Formula, Space group, Case, Theory, Remark, Result
amorphous HfO₂ surface with OH at an areal density of 6.7 nm⁻², -, "N atom (in C7H12HfNO; bonded to 2 C and Hf) of the adsorbed product of the step O-Hf(C5H5)(NMe2)2* + H2O → O-Hf(C5H5)(NMe2)(OH)* + HNMe2 (earlier: HfCp(NMe2)3 binds at O-H and loses NMe2 as HNMe2), surface coverage 0.84 nm⁻²", PBEsol ΔSCF on r2SCAN+rVV10 geometries, "its lab check passed, but had no case like this; one small patch, and a learned potential made the glass; the product may have lower forms", BE(N 1s) relative to E_vac of the surface prior to adsorption (single-line experimental calibration) 402.18 eV
"ZnO(0001) (wurtzite, hydroxylated, 5.6 bridging OH/nm²)", -, "surface Zn atom (bonded to 3 O, and to I of the adsorbate; 1.2 Å below the adsorbate-free surface's top heavy atom; one of 2 alike) beside reacted SiH2I2 (split into SiH2 (on O) and 2 × I (on Zn)), surface coverage 0.92 nm⁻²", PBEsol ΔSCF on r2SCAN+rVV10 geometries, "its lab check passed, but had no case like this; the slab has an unscreened polarization field; the slab's own field lowers the top's lines by roughly 0.2 eV against the substrate's; its calibration, in a metal, may not carry over; other products may be lower", BE(Zn 2p3/2) relative to E_vac of the surface prior to adsorption (single-line experimental calibration) 1024.40 eV
Si-I, -, "substitutional Sb paired with substitutional Te (SbSi–TeSi), total magnetization (μB): 1 for q = +2, 0 for q = +1", HSE06, it has rearranged away from the named sites; the pair isn't bound at some charges, configuration coordinate displacement ΔQ for the +2/+1 transition 12.97 amu^½ Å; maximum atomic displacement between charge states +2 and +1 0.90 Å
clean Ru(0001) surface, -, "band of the Ru-O stretch of O bonded to C and Ru (2 modes per cell) at the reacting site after the step W(CO)6 → W(CO)5* + CO*, simulation cell of 1.0 nm²", PBEsol, not checked against measurements; the product may have lower forms, absolute IR intensity A per cell (E-field perpendicular to the surface) 0.3 km/mol
"Hf₀.₅Zr₀.₅O₂ in the tetragonal P42/nmc structure with Tm replacing 6.25% of the cations, charge-balanced by vacancies on 1.56% of the O sites", -, "zero external stress, random alloy modelled by one Hf₁₅Zr₁₅Tm₂O₆₃ SQS", PBEsol, not checked against measurements, mean high-frequency relative permittivity 5.32
amorphous In-Ga-Zn oxide (In:Ga:Zn = 1:1:2), -, "O atom (bonded to 2 Ga and 1 Zn; 3.95 Å from the defect) at an O vacancy holding one H (charge +1; as H on metal; the missing O was bonded to 2 Ga and 1 Zn; nearest metals Ga at 1.7 Å, Zn at 2.1 Å, Ga at 2.4 Å, Zn at 3.5 Å and Zn at 3.6 Å)", r²SCAN, such values missed their lab check; a learned potential made the glass, ¹⁷O quadrupole coupling C_Q (eQV_zz/h) 5.73 MHz; electric-field-gradient (EFG) asymmetry η 0.27
"amorphous mixed oxide of indium, gallium and zinc in the atomic proportions 5:1:6", -, "O atom (bonded to 1 In and 2 Zn; to 1 In and 3 Zn without the defect; 2.59 Å from the defect) at an O vacancy holding two H (charge 0; as one H on metal and a hydroxyl; the missing O was bonded to 2 In and 1 Ga; nearest metals Ga at 1.9 Å, In at 2.3 Å, In at 2.5 Å, Zn at 3.2 Å and Zn at 3.8 Å)", r²SCAN, not checked against measurements; a learned potential made the glass; it may ionize in a larger cell; with the core hole its sign may differ, initial-state O 1s core-level binding energy shift relative to the O average in the defect-free film 0.15 eV; defect-induced initial-state shift in the O 1s binding energy of the same atom 0.24 eV
SiI adsorbed on Si-terminated TaSi2(10-12) precovered with 15.7 Si per nm², -, 1.53 nm² cell, RPBE//rev-vdW-DF2, the same calculation in rev-vdW-DF2 missed its lab check on clean surfaces; the surface itself rearranges; the layer rearranges into a lower form than its reference; the layer is metastable, "formation energy taking SiH₄(g), HI(g) and H₂(g) as reference states -0.79 eV; E_ads − E_ads(clean surface), positive if weaker 0.32 eV"
the reaction AlI3* → AlI2* + I* on Al-terminated Al3Ti(110) precovered with 10.0 Cl per nm², -, 1.4 nm² cell, optB88-vdW//rev-vdW-DF2, the same calculation in rev-vdW-DF2 missed its lab check on clean surfaces' barriers; the layer has a lower arrangement that the search missed; the surface itself rearranges; may include a further rebuilding of the surface; it binds differently on the clean surface, difference in gas-referenced transition-state energy between the covered and clean surfaces (covered − clean) 2.63 eV
"aqueous Al(OH)₂(H₂O)-PH₂ + OH⁻ reaction (Al–P cleavage, AlP cluster model)", -, "3 extra explicit H2O, [etchant] = 1 M, hydrolysis pathway", r2SCAN-D4/SMD//B3LYP-D4, "this method missed its lab check; the metal has fewer neighbors than in many solids, so may react far more easily than its film; the metal may hold too few waters; ωB97M-V's barriers on metals are below measured ones", "free energy of activation ΔG_act (25 °C, max. rise from reactants or any prior minimum) 31.1 kJ mol⁻¹; log10 k (Eyring, per bond, k in s⁻¹, 25 °C, 1 M etchant) 7.3"
amorphous Ga-Zn oxide (Ga:Zn = 1:5), -, "O atom (neighbours Ga at 1.85 Å (which has 4 O), Zn at 1.96 Å (3 O), Zn at 2.00 Å (4 O), Zn at 2.01 Å (4 O); 5.38 Å from the defect) at an O vacancy holding one H (charge 0; as H on metal; the missing O was bonded to 4 Zn; nearest metals Zn at 1.8 Å, Zn at 1.9 Å, Zn at 2.1 Å, Zn at 2.4 Å and Zn at 3.6 Å)", LAK on r2SCAN geometries, not checked against measurements; a learned potential made the glass; this form is never the stable one in HSE06, Fermi contact coupling A_iso of ¹⁷O -49.8 MHz; ¹⁷O hyperfine coupling Axx (smallest-magnitude principal value) -40.3 MHz; intermediate-magnitude principal value of the ¹⁷O hyperfine tensor -40.5 MHz; largest-magnitude principal component of the oxygen-17 hyperfine interaction -68.8 MHz
rutile SnO2, P42/mnm, "Sb on Sn's site next to a vacancy of Sn, charge -2, spin 1/2, about C1 symmetry, nucleus: Sn with 6 O at 2.04 to 2.09 Å, 3.98 Å from the atom with the most spin", DD-PBE0 on HSE06 geometries, not fully relaxed; the isotropic part lacks core polarization, ¹¹⁹Sn isotropic hyperfine parameter 20.5 MHz; ¹¹⁹Sn dipolar hyperfine coupling T (A∥ = a_iso + 2T) -0.33 MHz
As dangling bond (backed by two Ga and one Al) with O in place of the As near the interface of Al2O3 on As-terminated GaAs(001), -, "bottom As-terminated (001) GaAs/Al₂O₃ interface #2, site 1.0 Å into GaAs", HSE06, one site in one model; shallow levels aren't counted, defect charge q stable over the whole GaAs bandgap 0.00 e
ordered Ga0.125Al0.875N, "Cm, #8", "Bi-on-Al substitution, ordered alloy, 4-fold N-coordinated 4b site, mean host bond length 1.89 Å, pure-element chemical potentials", r2SCAN with HSE06 band edges, not checked against measurements, midgap formation energy 7.70 eV; favoured charge state with the Fermi energy at the middle of the band gap 0.00 e
"gas-phase abstraction by OH from the iridium dicarbonyl Ir(EtCp)(CO)2, yielding Ir(cyclo[C(CHCH₃)CHCHCHCH])(CO)₂ and H₂O", -, -, transition-state theory with Eckart tunneling on PBE0-D3(BJ)//ωB97X-D3(BJ), "not checked against measurements; overstated, as the saddle lies below the reactants", log₁₀[k∞(100 °C)/(cm³ molec⁻¹ s⁻¹)] -9.8; log₁₀[k∞(200 °C)/(cm³ molec⁻¹ s⁻¹)] -10.4; log₁₀[k∞(300 °C)/(cm³ molec⁻¹ s⁻¹)] -10.9; log₁₀[k∞(400 °C)/(cm³ molec⁻¹ s⁻¹)] -11.2
"bare, unpassivated (110) GaAs", -, "C atom (bonded to H and 2 C; one of 3 alike) of intact adsorbed pyridine, surface coverage 0.74 nm⁻²", r2SCAN ΔSCF on r2SCAN+rVV10 geometries, not checked against measurements, "initial-state part of the C 1s shift (relative to C bonded to H and 2 C in gaseous pyridine, a mean over 3 such atoms) 1.39 eV"